Crystal, Space group, Theory, Remark, Enthalpy of mixing ΔH_mix from the I4/m end members In5CN4 and In5CP4 [meV atom⁻¹]
In5CP2N2, C2/m, LDA, doubtful: it includes the strain energy of another functional's geometry, 122.1
In5CP3N, Cm, GGA-PBEsol, doubtful: the cell and its end members may not have kept one structure, 58.98